| Compound | Space group | Case | Functional | Remark | Result |
|---|---|---|---|---|---|
| SnGe | P3m1 | - | r2SCAN0 | - | calculated band gap 0.58 eV |
| VAlO2 | R-3m | - | r2SCAN+D3(BJ) | doubtful: the cells may be in different spin or electronic states, so their differences needn't come from the stated change | volume 10.3 Å³/atom |
| Lu2C3N6 | C2/m | - | SCAN | doubtful: it includes the strain energy of another functional's geometry | formation energy -0.95 eV/atom |
| InAl2NP2 | Imm2 | at a pressure of 4 GPa | DFT-PBEsol | - | lowest optical phonon at the zone centre (negative if imaginary) 123.3 cm⁻¹; mean lattice thermal conductivity at 300 K 28.17 W/(m K); mean lattice thermal conductivity at 300 K with a single isotope of each element 28.24 W/(m K) |
| SnSi3CGe3 | R3m | - | DFT-PBEsol | - | density of states within about 0.2 eV of the Fermi level 0.043 states/eV per atom |
| InGa3P3Sb | R3m | - | DFT-PBEsol | - | elastic constant C44 34.41 GPa; Poisson's ratio (Hill average) 0.267; Vickers hardness (empirical estimate) 5.647 GPa; longitudinal speed of sound in a polycrystal 4.970 km/s; transverse speed of sound in a polycrystal 2.800 km/s; elastic Debye temperature 324.1 K |
| FeCo2Pb | Fm-3m | - | r2SCAN+rVV10 | - | volume 13.9 Å³/atom |
| ordered AlAs0.25Sb0.75 | P-4m2 | -2% strain applied along the [100] axis | DFT-r2SCAN | - | lowest optical phonon at the zone centre (negative if imaginary) 62.33 cm⁻¹; mean lattice thermal conductivity at 300 K 40.02 W/(m K); lattice thermal conductivity across the c axis at 300 K 42.85 W/(m K); lattice thermal conductivity along the c axis at 300 K 34.37 W/(m K); mean lattice thermal conductivity at 300 K with a single isotope of each element 41.18 W/(m K) |
| NaMgSb | P4/nmm | - | PET-OMat-S (machine-learned potential) | - | mean lattice thermal conductivity at 300 K 1.641 W/(m K); lattice thermal conductivity across the c axis at 300 K 1.883 W/(m K); lattice thermal conductivity along the c axis at 300 K 1.158 W/(m K); mean lattice thermal conductivity at 300 K with a single isotope of each element 1.678 W/(m K) |
| MnSnF6 | Fm-3m | - | AM05 | not the ground state | net magnetic moment 0.62 μB/atom |
| HgZn3Se4 | R3m | on the lattice of HgZn3S4 | DFT-r2SCAN | - | mean distance to the nearest neighbour 2.360 Å; mean distance from the Se site to its 4 nearest neighbours 2.396 Å |
| NbPd6Sb | P4/mmm | - | PET-OMAD-S (machine-learned potential) | without LO-TO splitting | highest zone-center phonon frequency 193 cm-1 |